We ran r2SCAN+rVV10 on ordered FrI0.25Br0.75 in Cmmm and found that its hole mass (along c) is 2.4 m_e, its hole mass (along a) is 6.0 m_e and its hole mass (along b) is 7.1 m_e.
We ran r2SCAN+rVV10 on C15H14ClN5O4 in C2/c and found that its hole mass (at 6° from a) is 11 m_e and its hole mass (at 6° from the normal to the ab plane) is 35 m_e.
When ZnAlVO4 in Imma is calculated with r2SCAN+U, the hole mass (along b) is 6.9 m_e and the hole mass (along a) is 7.4 m_e.
We ran r2SCAN on Ba2AlH7 in C2/c and found that its hole mass (at 11° from c) is 1.3 m_e, its hole mass (along b) is 1.4 m_e and its hole mass (at 11° from the normal to the bc plane) is 5.9 m_e.
When Li2CdZnP2 in R3m is calculated with r2SCAN, the hole mass (in the ab plane) is 0.34 m_e and the hole mass (along c) is 0.76 m_e.
We ran r2SCAN+U on tavorite-type ferric hydroxysulfate and found that its hole mass (at 4° from c) is 1.5 m_e, its hole mass (at 4° from the normal to the bc plane) is 3.3 m_e and its hole mass (along b) is 9.3 m_e.
We ran r2SCAN+rVV10 on NaLi2CuBr4 in I-42m and found that its hole mass (in the ab plane) is 27 m_e and its hole mass (along c) is 46 m_e.
When Mg2VSbO6 in R3 is calculated with r2SCAN, the hole mass (in the ab plane) is 10 m_e.
We ran r2SCAN+U on Tl2NiCrF6 in I4/mmm and found that its hole mass (in the ab plane) is 1.7 m_e.
When AgCrTiS4 in I212121 is calculated with r2SCAN, the hole mass (along a) is 0.22 m_e, the hole mass (along c) is 0.51 m_e and the hole mass (along b) is 1.6 m_e.
We ran r2SCAN+rVV10 on LaGdCl3 in C2/m and found that its hole mass (along b) is 2.4 m_e, its hole mass (at 4° from a) is 5.5 m_e and its hole mass (at 4° from the normal to the ab plane) is 22 m_e.
We ran r2SCAN+rVV10 on ordered K0.625Na0.375Cl in R-3m and found that its hole mass (in the ab plane) is 3.7 m_e and its hole mass (along c) is 3.7 m_e.
When KNO3 phase IV in Pnma is calculated with r2SCAN, the hole mass (along b) is 10 m_e and the hole mass (along a) is 13 m_e.
When Rb2NbSe2S in C2/m is calculated with r2SCAN+rVV10, the hole mass (along b) is 1.0 m_e and the hole mass (along c) is 11 m_e.
We ran r2SCAN on Sr3MgH8 in P6_3mc and found that its hole mass (in the ab plane) is 2.7 m_e and its hole mass (along c) is 2.0 m_e.
When AcIrH4 in C2/c is calculated with r2SCAN, the hole mass (at 10° from [10−1]) is 1.1 m_e, the hole mass (along b) is 4.8 m_e and the hole mass (at 6° from [101]) is 5.7 m_e.